Simulation summary

CoSi (cobalt monosilicide) [#198], 0.2 at% Co above stoichiometry by RPBE + dilute-defect thermodynamics (remark: the same calculation in r2SCAN missed its lab check on diffusion in compounds) -> Q$_{eff}$ (E$_f$ + E$_m$) for diffusion via Co vacancies at 300 °C 4.76 eV, Q$_{eff}$ (E$_f$ + E$_m$) for diffusion via Si vacancies at 300 °C 1.89 eV, total effective activation energy Q for diffusion by the Co antisite/vacancy defect pair at 300 °C, sum of formation and migration terms 1.85 eV, total effective activation energy Q for diffusion by the Si antisite/vacancy defect pair at 300 °C, sum of formation and migration terms 9.48 eV, E$_a$ = E$_f$ + E$_m$ for diffusion by the Co interstitial mechanism at 300 °C, effective value 4.71 eV, E$_a$ = E$_f$ + E$_m$ for diffusion by the Si interstitial mechanism at 300 °C, effective value 7.08 eV